First-principles data

r²SCAN run on amorphous In-Ga-Zn-O (In:Ga:Zn = 5:1:6), In atom (neighbours O at 2.11, 2.14, 2.16, 2.20, 2.26 and 2.28 Å; nearest metal Zn at 2.90 Å; 5.02 Å from the defect) at an O vacancy (charge +1; the missing O was bonded to 1 In, 1 Ga and 1 Zn; nearest metals Zn at 1.7 Å, Ga at 1.9 Å, In at 2.7 Å, Zn at 3.3 Å and Zn at 3.3 Å) (remark: a learned potential made the glass; it may ionize in a larger cell; this form is never the stable one in HSE06) finished: net s spin on the atom (in its PAW sphere) = 0.003 electrons, net p spin on the atom (in its PAW sphere) = 0.003 electrons, net d spin on the atom (in its PAW sphere) = 0.002 electrons
r²SCAN run on amorphous In-Ga-Zn-O (In:Ga:Zn = 2:3:1), Ga atom (neighbours O at 1.82, 1.84 and 1.94 Å; nearest metal In at 3.14 Å; 1.57 Å from the defect) with the most spin in its sphere at an O vacancy (charge +1; the missing O was bonded to 2 In and 1 Ga; nearest metals Ga at 1.6 Å, In at 2.5 Å, In at 2.6 Å, Zn at 2.9 Å and Ga at 2.9 Å) (remark: a learned potential made the glass; this form is never the stable one in HSE06) finished: net s spin on the atom (in its PAW sphere) = 0.102 electrons, net p spin on the atom (in its PAW sphere) = 0.097 electrons, net d spin on the atom (in its PAW sphere) = 0.011 electrons
HSE06 on r2SCAN geometries run on low-density a-InGaZnO4 (ρ = 4.75 g/cm³), Ga atom (neighbours O at 1.80, 1.81 and 1.91 Å; nearest metal Ga at 2.97 Å; 1.84 Å from the defect) with the most spin in its sphere at an O vacancy (charge +1; the missing O was bonded to 1 In and 2 Ga; nearest metals In at 1.7 Å, Ga at 1.8 Å, Ga at 2.3 Å, Ga at 3.2 Å and Ga at 3.6 Å) (remark: a learned potential made the glass; this form is never the stable one in HSE06) finished: net s spin on the atom (in its PAW sphere) = 0.064 electrons, net p spin on the atom (in its PAW sphere) = 0.083 electrons, net d spin on the atom (in its PAW sphere) = 0.012 electrons
LAK on r2SCAN geometries run on amorphous GaZnO_x (Ga/Zn = 1/2), Ga atom (neighbours O at 1.83, 1.86 and 1.90 Å; nearest metal Zn at 2.94 Å; 1.75 Å from the defect) with the most spin in its sphere at an O vacancy (charge +1; the missing O was bonded to 1 Ga and 3 Zn; nearest metals Ga at 1.7 Å, Zn at 1.8 Å, Zn at 2.6 Å, Zn at 2.6 Å and Zn at 3.5 Å) (remark: a learned potential made the glass; this form is never the stable one in HSE06) finished: net s spin on the atom (in its PAW sphere) = 0.095 electrons, net p spin on the atom (in its PAW sphere) = 0.101 electrons, net d spin on the atom (in its PAW sphere) = 0.007 electrons
LAK on r2SCAN geometries run on amorphous Ga-Zn oxide (Ga:Zn = 2:1), Zn atom (neighbours O at 1.93, 1.94, 1.96 and 1.99 Å; nearest metal Ga at 3.02 Å; 4.93 Å from the defect) at an O vacancy (charge +1; the missing O was bonded to 2 Ga and 2 Zn; nearest metals Ga at 2.2 Å, Ga at 2.3 Å, Zn at 2.4 Å, Zn at 2.6 Å and Ga at 3.5 Å) (remark: a learned potential made the glass; this form is never the stable one in HSE06) finished: net s spin on the atom (in its PAW sphere) = 0.002 electrons, net p spin on the atom (in its PAW sphere) = 0.002 electrons, net d spin on the atom (in its PAW sphere) = 0.002 electrons
HSE06 on r2SCAN geometries run on non-crystalline In2O3, In atom (neighbours O at 2.08, 2.11, 2.14, 2.18 and 2.30 Å; nearest metal In at 3.21 Å; 2.23 Å from the defect) at an O vacancy (charge +1; the missing O was bonded to 4 In; nearest metals In at 1.9 Å, In at 2.2 Å, In at 2.2 Å, In at 2.7 Å and In at 4.0 Å) (remark: a learned potential made the glass; it may ionize in a larger cell; this form is never the stable one in HSE06) finished: net s spin on the atom (in its PAW sphere) = 0.003 electrons, net p spin on the atom (in its PAW sphere) = 0.002 electrons, net d spin on the atom (in its PAW sphere) = 0.004 electrons
r²SCAN run on amorphous In-Ga oxide (In:Ga = 3:1), O atom (neighbours Ga at 1.89 Å (which has 3 O), In at 2.22 Å (5 O), In at 2.27 Å (6 O), In at 2.36 Å (5 O); 2.65 Å from the defect) at an O vacancy (charge +1; the missing O was bonded to 3 In and 1 Ga; nearest metals Ga at 1.8 Å, In at 2.3 Å, In at 2.4 Å, In at 3.2 Å and In at 3.7 Å) (remark: a learned potential made the glass; it may ionize in a larger cell; this form is never the stable one in HSE06) finished: net s spin on the atom (in its PAW sphere) = 0.009 electrons, net p spin on the atom (in its PAW sphere) = 0.054 electrons
LAK on r2SCAN geometries run on amorphous In-Ga-Zn-O (In:Ga:Zn = 1:3:6), Ga atom (neighbours O at 1.85, 1.85 and 1.88 Å; nearest metal Zn at 2.79 Å; 1.74 Å from the defect) with the most spin in its sphere at an O vacancy (charge +1; the missing O was bonded to 1 Ga and 2 Zn; nearest metals Zn at 1.7 Å, Ga at 1.7 Å, Zn at 2.3 Å, Zn at 2.6 Å and Ga at 3.3 Å) (remark: a learned potential made the glass; this form is never the stable one in HSE06) finished: net s spin on the atom (in its PAW sphere) = 0.080 electrons, net p spin on the atom (in its PAW sphere) = 0.102 electrons, net d spin on the atom (in its PAW sphere) = 0.006 electrons
HSE06 on r2SCAN geometries run on amorphous InZnO_x (In/Zn = 1/2), In atom (neighbours O at 2.08, 2.12, 2.18 and 2.27 Å; nearest metal Zn at 2.93 Å; 2.02 Å from the defect) with the most spin in its sphere at an O vacancy (charge +1; the missing O was bonded to 1 In and 2 Zn; nearest metals Zn at 1.9 Å, In at 2.0 Å, Zn at 2.9 Å, Zn at 3.3 Å and Zn at 3.4 Å) (remark: a learned potential made the glass; it may ionize in a larger cell; this form is never the stable one in HSE06) finished: net s spin on the atom (in its PAW sphere) = 0.099 electrons, net p spin on the atom (in its PAW sphere) = 0.048 electrons, net d spin on the atom (in its PAW sphere) = 0.013 electrons
r²SCAN run on amorphous In-Ga-Zn-O (In:Ga:Zn = 4:2:3), In atom (neighbours O at 2.05, 2.11, 2.11, 2.19 and 2.55 Å; nearest metal Zn at 3.05 Å; 4.22 Å from the defect) at an O vacancy (charge +1; the missing O was bonded to 1 In, 1 Ga and 1 Zn; nearest metals Ga at 1.7 Å, Zn at 1.9 Å, In at 2.1 Å, In at 3.2 Å and Ga at 3.3 Å) (remark: a learned potential made the glass; this form is never the stable one in HSE06) finished: net s spin on the atom (in its PAW sphere) = 0.002 electrons, net p spin on the atom (in its PAW sphere) = 0.000 electrons, net d spin on the atom (in its PAW sphere) = 0.000 electrons
HSE06 on r2SCAN geometries run on amorphous InZnO_x (In/Zn = 2/1), O atom (neighbours Zn at 2.01 Å (which has 4 O), In at 2.17 Å (6 O), In at 2.18 Å (5 O), In at 2.32 Å (6 O); 2.54 Å from the defect) at interstitial H (charge 0; as H on metal; nearest metals Zn at 1.7 Å, In at 2.3 Å, Zn at 2.4 Å, Zn at 2.6 Å and In at 3.2 Å) (remark: a learned potential made the glass; the structure isn't a minimum in HSE06; this form is never the stable one in HSE06) finished: net s spin on the atom (in its PAW sphere) = 0.004 electrons, net p spin on the atom (in its PAW sphere) = 0.120 electrons
r²SCAN run on amorphous InZnO_x (In/Zn = 1/5), O atom (neighbours Zn at 1.92 Å (which has 4 O), Zn at 1.99 Å (4 O), Zn at 2.01 Å (4 O), In at 2.21 Å (5 O); 2.47 Å from the defect) at interstitial H (charge 0; as H on metal; nearest metals Zn at 1.7 Å, Zn at 1.8 Å, Zn at 2.9 Å, Zn at 3.2 Å and Zn at 3.2 Å) (remark: a learned potential made the glass; this form is never the stable one in HSE06) finished: net s spin on the atom (in its PAW sphere) = 0.004 electrons, net p spin on the atom (in its PAW sphere) = 0.085 electrons
LAK on r2SCAN geometries run on amorphous InGaO_x (In/Ga = 1/2), In atom (neighbours O at 2.09, 2.17, 2.17, 2.19 and 2.26 Å; nearest metal Ga at 3.04 Å; 2.43 Å from the defect) at an O vacancy (charge +1; the missing O was bonded to 2 In and 1 Ga; nearest metals Ga at 1.9 Å, In at 2.1 Å, In at 2.4 Å, Ga at 3.0 Å and Ga at 3.4 Å) (remark: a learned potential made the glass; this form is never the stable one in HSE06) finished: net s spin on the atom (in its PAW sphere) = 0.001 electrons, net p spin on the atom (in its PAW sphere) = -0.001 electrons, net d spin on the atom (in its PAW sphere) = 0.001 electrons
LAK on r2SCAN geometries run on amorphous In-Ga-Zn oxide (In:Ga:Zn = 2:2:1), O atom (neighbours Ga at 1.80 Å (which has 5 O), Zn at 1.94 Å (4 O), Zn at 1.95 Å (4 O); H at 2.22 Å; 2.22 Å from the defect) at interstitial H (charge 0; as H on metal; nearest metals Zn at 2.0 Å, Zn at 2.1 Å, Ga at 2.8 Å, Zn at 2.9 Å and Ga at 3.0 Å) (remark: a learned potential made the glass; this form is never the stable one in HSE06) finished: net s spin on the atom (in its PAW sphere) = 0.005 electrons, net p spin on the atom (in its PAW sphere) = 0.110 electrons
r²SCAN run on non-crystalline Ga2O3, Ga atom (neighbours O at 1.77, 1.82, 1.87 and 1.88 Å; nearest metal Ga at 2.80 Å; 5.43 Å from the defect) at an O vacancy holding one H (charge 0; as H on metal; the missing O was bonded to 3 Ga; nearest metals Ga at 1.7 Å, Ga at 1.8 Å, Ga at 2.4 Å, Ga at 3.0 Å and Ga at 3.2 Å) (remark: a learned potential made the glass; this form is never the stable one in HSE06) finished: net s spin on the atom (in its PAW sphere) = 0.001 electrons, net p spin on the atom (in its PAW sphere) = 0.002 electrons, net d spin on the atom (in its PAW sphere) = 0.001 electrons
r²SCAN run on amorphous In-Ga-Zn-O (In:Ga:Zn = 3:1:2), In atom (neighbours O at 2.07, 2.09, 2.09, 2.30 and 2.37 Å; nearest metal Zn at 2.87 Å; 4.83 Å from the defect) at an O vacancy (charge +1; the missing O was bonded to 3 In and 1 Zn; nearest metals Zn at 1.7 Å, In at 2.1 Å, In at 2.4 Å, In at 2.7 Å and In at 3.4 Å) (remark: a learned potential made the glass; it may ionize in a larger cell; this form is never the stable one in HSE06) finished: net s spin on the atom (in its PAW sphere) = 0.005 electrons, net p spin on the atom (in its PAW sphere) = 0.001 electrons, net d spin on the atom (in its PAW sphere) = 0.000 electrons
HSE06 on r2SCAN geometries run on amorphous In-Ga-Zn-O (In:Ga:Zn = 2:1:3), In atom (neighbours O at 2.08, 2.12, 2.19, 2.29 and 2.40 Å; nearest metal Zn at 3.35 Å; 4.86 Å from the defect) at an O vacancy (charge +1; the missing O was bonded to 1 Ga and 3 Zn; nearest metals Ga at 1.8 Å, Zn at 1.9 Å, Zn at 2.4 Å, Zn at 2.4 Å and Zn at 3.3 Å) (remark: a learned potential made the glass; it may ionize in a larger cell; this form is never the stable one in HSE06) finished: net s spin on the atom (in its PAW sphere) = 0.003 electrons, net p spin on the atom (in its PAW sphere) = 0.002 electrons, net d spin on the atom (in its PAW sphere) = 0.001 electrons
HSE06 on r2SCAN geometries run on amorphous GaZnO_x (Ga/Zn = 5/1), Ga atom (neighbours O at 1.84, 1.89, 1.95, 2.01 and 2.02 Å; nearest metal Ga at 2.81 Å; 4.15 Å from the defect) at an O vacancy (charge +1; the missing O was bonded to 2 Ga and 2 Zn; nearest metals Ga at 1.8 Å, Zn at 2.0 Å, Zn at 2.2 Å, Ga at 2.3 Å and Ga at 3.2 Å) (remark: a learned potential made the glass; this form is never the stable one in HSE06) finished: net s spin on the atom (in its PAW sphere) = 0.005 electrons, net p spin on the atom (in its PAW sphere) = 0.005 electrons, net d spin on the atom (in its PAW sphere) = 0.001 electrons
LAK on r2SCAN geometries run on amorphous In-Ga oxide (In:Ga = 1:5), Ga atom (neighbours O at 1.88, 1.90, 1.90, 1.99 and 2.07 Å; nearest metal Ga at 2.91 Å; 3.92 Å from the defect) at an O vacancy (charge +1; the missing O was bonded to 3 Ga; nearest metals Ga at 1.5 Å, Ga at 1.9 Å, Ga at 2.1 Å, Ga at 3.2 Å and Ga at 3.5 Å) (remark: a learned potential made the glass; this form is never the stable one in HSE06) finished: net s spin on the atom (in its PAW sphere) = 0.002 electrons, net p spin on the atom (in its PAW sphere) = 0.001 electrons, net d spin on the atom (in its PAW sphere) = 0.001 electrons
LAK on r2SCAN geometries run on amorphous InZnO_x (In/Zn = 1/3), O atom (neighbours Zn at 1.91 Å (which has 4 O), Zn at 1.92 Å (3 O), Zn at 1.98 Å (4 O), Zn at 2.03 Å (4 O); 2.33 Å from the defect) with the most spin in its sphere at an O vacancy holding two H (charge +1; as two H on metals; the missing O was bonded to 1 In and 3 Zn; nearest metals In at 1.9 Å, Zn at 2.1 Å, Zn at 2.2 Å, Zn at 2.4 Å and In at 3.3 Å) (remark: a learned potential made the glass; the structure isn't a minimum in HSE06; this form is never the stable one in HSE06) finished: net s spin on the atom (in its PAW sphere) = 0.006 electrons, net p spin on the atom (in its PAW sphere) = 0.222 electrons
r²SCAN run on amorphous In-Ga-Zn-O (In:Ga:Zn = 10:1:1), O atom (neighbours Ga at 1.81 Å (which has 3 O), In at 2.11 Å (6 O), In at 2.15 Å (6 O); 3.21 Å from the defect) at an O vacancy (charge +1; the missing O was bonded to 2 In and 1 Ga; nearest metals Ga at 2.0 Å, In at 2.3 Å, In at 2.7 Å, Zn at 3.6 Å and Ga at 3.8 Å) (remark: a learned potential made the glass; this form is never the stable one in HSE06) finished: net s spin on the atom (in its PAW sphere) = 0.006 electrons, net p spin on the atom (in its PAW sphere) = 0.062 electrons
HSE06 on r2SCAN geometries run on amorphous In-Ga-Zn-O (In:Ga:Zn = 2:1:2), In atom (neighbours O at 2.09, 2.12, 2.19, 2.24, 2.35 and 2.49 Å; nearest metal Zn at 2.97 Å; 4.72 Å from the defect) at an O vacancy (charge +1; the missing O was bonded to 1 In and 2 Ga; nearest metals Ga at 1.6 Å, Ga at 2.0 Å, In at 2.5 Å, Zn at 3.4 Å and Zn at 3.5 Å) (remark: a learned potential made the glass; the structure isn't a minimum in HSE06; it may ionize in a larger cell; this form is never the stable one in HSE06) finished: net s spin on the atom (in its PAW sphere) = 0.001 electrons, net p spin on the atom (in its PAW sphere) = 0.000 electrons, net d spin on the atom (in its PAW sphere) = 0.000 electrons
r²SCAN run on amorphous InZnO_x (In/Zn = 1/1), O atom (neighbours Zn at 2.04 Å (which has 4 O), In at 2.21 Å (5 O), In at 2.26 Å (5 O), In at 2.34 Å (6 O); 3.02 Å from the defect) at an O vacancy (charge +1; the missing O was bonded to 2 In and 3 Zn; nearest metals Zn at 1.9 Å, In at 2.2 Å, Zn at 2.4 Å, Zn at 2.6 Å and In at 2.6 Å) (remark: a learned potential made the glass; it may ionize in a larger cell; this form is never the stable one in HSE06) finished: net s spin on the atom (in its PAW sphere) = 0.005 electrons, net p spin on the atom (in its PAW sphere) = 0.044 electrons
HSE06 on r2SCAN geometries run on amorphous In-Ga-Zn oxide (In:Ga:Zn = 1:1:4), Zn atom (neighbours O at 1.88, 1.98, 2.00 and 2.01 Å; nearest metal Ga at 2.92 Å; 2.54 Å from the defect) at an O vacancy holding two H (charge +1; as two H on metals; the missing O was bonded to 1 In and 3 Zn; nearest metals Zn at 1.8 Å, Zn at 1.9 Å, Zn at 2.1 Å, In at 2.6 Å and Ga at 3.2 Å) (remark: a learned potential made the glass; this form is never the stable one in HSE06) finished: net s spin on the atom (in its PAW sphere) = -0.002 electrons, net p spin on the atom (in its PAW sphere) = -0.002 electrons, net d spin on the atom (in its PAW sphere) = 0.000 electrons
r²SCAN run on amorphous In-Ga-Zn-O (In:Ga:Zn = 1:3:2), O atom (neighbours Ga at 1.86 Å (which has 4 O), Zn at 1.89 Å (3 O), Ga at 1.99 Å (5 O); 2.43 Å from the defect) at interstitial H (charge 0; as H on metal; nearest metals Zn at 1.7 Å, Zn at 1.9 Å, Zn at 2.7 Å, In at 2.8 Å and Zn at 2.8 Å) (remark: a learned potential made the glass; this form is never the stable one in HSE06) finished: net s spin on the atom (in its PAW sphere) = 0.003 electrons, net p spin on the atom (in its PAW sphere) = 0.088 electrons
LAK on r2SCAN geometries run on amorphous In-Ga-Zn-O (In:Ga:Zn = 1:1:2), In atom (neighbours O at 2.09, 2.11, 2.17, 2.20 and 2.23 Å; nearest metal In at 3.06 Å; 4.45 Å from the defect) at an O vacancy (charge +1; the missing O was bonded to 2 In and 2 Zn; nearest metals Zn at 2.0 Å, In at 2.1 Å, In at 2.3 Å, Zn at 2.5 Å and In at 3.2 Å) (remark: a learned potential made the glass; this form is never the stable one in HSE06) finished: net s spin on the atom (in its PAW sphere) = 0.004 electrons, net p spin on the atom (in its PAW sphere) = 0.002 electrons, net d spin on the atom (in its PAW sphere) = 0.000 electrons
LAK on r2SCAN geometries run on amorphous GaZnO_x (Ga/Zn = 1/5), Zn atom (neighbours O at 1.94, 1.95 and 2.02 Å; nearest metal Zn at 2.76 Å; 1.75 Å from the defect) at an O vacancy (charge +1; the missing O was bonded to 4 Zn; nearest metals Zn at 1.8 Å, Zn at 1.9 Å, Zn at 2.4 Å, Zn at 3.0 Å and Zn at 3.1 Å) (remark: a learned potential made the glass; this form is never the stable one in HSE06) finished: net s spin on the atom (in its PAW sphere) = 0.049 electrons, net p spin on the atom (in its PAW sphere) = 0.052 electrons, net d spin on the atom (in its PAW sphere) = 0.008 electrons
r²SCAN run on amorphous In-Ga-Zn-O (In:Ga:Zn = 2:1:1), O atom (neighbours In at 2.11 Å (which has 4 O), In at 2.16 Å (5 O), In at 2.25 Å (6 O), In at 2.33 Å (6 O); 2.88 Å from the defect) at interstitial H (charge 0; as H on metal; nearest metals In at 1.9 Å, Ga at 2.5 Å, In at 3.0 Å, Zn at 3.2 Å and In at 3.3 Å) (remark: a learned potential made the glass; the structure isn't a minimum in HSE06; this form is never the stable one in HSE06) finished: net s spin on the atom (in its PAW sphere) = 0.001 electrons, net p spin on the atom (in its PAW sphere) = 0.078 electrons
HSE06 on r2SCAN geometries run on amorphous InZnO_x (In/Zn = 5/1), In atom (neighbours O at 2.03, 2.04, 2.15 and 2.17 Å; nearest metal In at 3.07 Å; 2.57 Å from the defect) at an O vacancy (charge +1; the missing O was bonded to 2 In and 1 Zn; nearest metals In at 1.6 Å, Zn at 2.1 Å, In at 2.5 Å, In at 2.6 Å and Zn at 2.7 Å) (remark: a learned potential made the glass; it may ionize in a larger cell; this form is never the stable one in HSE06) finished: net s spin on the atom (in its PAW sphere) = 0.014 electrons, net p spin on the atom (in its PAW sphere) = 0.009 electrons, net d spin on the atom (in its PAW sphere) = 0.005 electrons
r²SCAN run on amorphous In-Ga-Zn-O (In:Ga:Zn = 1:4:1), In atom (neighbours O at 2.06, 2.07, 2.13, 2.18 and 2.21 Å; nearest metal Ga at 3.08 Å; 4.65 Å from the defect) at an O vacancy (charge +1; the missing O was bonded to 1 In and 3 Ga; nearest metals Ga at 1.8 Å, Ga at 2.1 Å, Ga at 2.5 Å, In at 2.5 Å and Ga at 3.2 Å) (remark: a learned potential made the glass; this form is never the stable one in HSE06) finished: net s spin on the atom (in its PAW sphere) = 0.003 electrons, net p spin on the atom (in its PAW sphere) = 0.000 electrons, net d spin on the atom (in its PAW sphere) = 0.001 electrons
LAK on r2SCAN geometries run on amorphous In-Ga oxide (In:Ga = 1:1), Ga atom (neighbours O at 1.83, 1.85, 1.85 and 1.88 Å; nearest metal Ga at 3.08 Å; 5.22 Å from the defect) at an O vacancy (charge +1; the missing O was bonded to 3 In; nearest metals In at 2.0 Å, In at 2.1 Å, In at 2.5 Å, Ga at 3.4 Å and In at 3.4 Å) (remark: a learned potential made the glass; this form is never the stable one in HSE06) finished: net s spin on the atom (in its PAW sphere) = 0.001 electrons, net p spin on the atom (in its PAW sphere) = 0.002 electrons, net d spin on the atom (in its PAW sphere) = 0.001 electrons
r²SCAN run on amorphous In-Ga-Zn oxide (In:Ga:Zn = 4:1:1), In atom (neighbours O at 2.06, 2.11, 2.13, 2.23 and 2.25 Å; nearest metal In at 3.11 Å; 4.75 Å from the defect) at an O vacancy (charge +1; the missing O was bonded to 2 In and 1 Ga; nearest metals In at 1.5 Å, Ga at 2.6 Å, In at 2.7 Å, Zn at 3.2 Å and In at 4.7 Å) (remark: a learned potential made the glass; this form is never the stable one in HSE06) finished: net s spin on the atom (in its PAW sphere) = 0.001 electrons, net p spin on the atom (in its PAW sphere) = 0.001 electrons, net d spin on the atom (in its PAW sphere) = 0.001 electrons